DFT results

α-AlF3(01-12) at its sixfold site, reaction Al(NH2)2* + F* → Al vacancy + AlF(NH2)2(g) at a top Al atom (originally bonded to 6 F), 1.92 nm² cell / RPBE//r2SCAN+rVV10 (remark: not checked against measurements) / energy to desorb the etch product 3.91 eV